First-principles data

1. Ba1 F12 P2 (P4̄m2, tetragonal): an estimate of Ce³⁺'s light (r2SCAN+U ΔSCF and a learned potential's force constants) estimated Stokes shift of Ce³⁺ 0.33 eV, estimated width of each of Ce³⁺'s two emission bands at 300 K 221 meV
2. Ba2SrTeO6 (R-3): an estimate of Ce³⁺'s light (r2SCAN+U ΔSCF and a learned potential's force constants) estimated Stokes shift of Ce³⁺ 0.41 eV, estimated width of each of Ce³⁺'s two emission bands at 300 K 287 meV
3. Li1 O4 Si1 Y1 (P2₁/c, monoclinic): an estimate of Ce³⁺'s light (r2SCAN+U ΔSCF and a learned potential's force constants) estimated Stokes shift of Ce³⁺ 0.45 eV, estimated width of each of Ce³⁺'s two emission bands at 300 K 271 meV
4. La2MgSnO6 (P21/c): an estimate of Ce³⁺'s light (r2SCAN+U ΔSCF and a learned potential's force constants) estimated Stokes shift of Ce³⁺ 0.64 eV, estimated width of each of Ce³⁺'s two emission bands at 300 K 311 meV